r2SCAN predicts that tricobalt tellurate (R3) (remark: the magnetic order is undecided) has a total magnetic moment per atom of 0.30 μB/atom. r2SCAN+D4 predicts that Bi3SBr7 (P3m1) has an E_f of -0.77 eV per atom. r2SCAN gives cubic perovskite SrTaO3 a cell volume per atom of 13.1 Å³/atom. HSEsol predicts that CsTlTiO3 (P2_1/m) has a density of 6.12 g/cm^3 and an energy above the lowest-energy combination of other phases of 25 meV/atom. r2SCAN predicts that Ti3Mn3BP2 (P-62m) has a density of 5.79 g/cm^3, an energy above the lowest-energy combination of other phases of 20 meV/atom, an E_coh of 4.97 eV per atom and a N(EF) of 0.49 per eV per atom. r2SCAN+rVV10 predicts that dinickel trioxide (R-3) has a maximum local moment m_max of 1.46 μ_B, a μ0M of 0.00 T and a magnetic energy difference ΔE = E_other − EFM (lowest-energy other order) of -20 meV per magnetic atom. r2SCAN gives NbV2B2 (P4/mbm) a density of 6.67 g/cm^3, an energy above the lowest-energy combination of other phases of 29 meV/atom, an E_coh of 6.39 eV per atom and a N(EF) of 0.33 per eV per atom. r2SCAN0 gives huntite-type erbium aluminum borate (remark: 4f levels left out) a theoretical energy band gap of 8.82 eV. r2SCAN predicts that BaMnZnP2 (I-4m2) has a cell volume per atom of 21.3 Å³/atom. r2SCAN+rVV10 gives RbSm2Ag3Se5 (Cmcm) a density of 6.42 g/cm^3 and an energy above the lowest-energy combination of other phases of -16 meV/atom. r2SCAN+U+rVV10 predicts that MnNbBr6 (P312) has a theoretical energy band gap of 0.53 eV. PBE gives Ta3Ni3OsB (Cmcm) a total magnetic moment per atom of 0.00 μB/atom.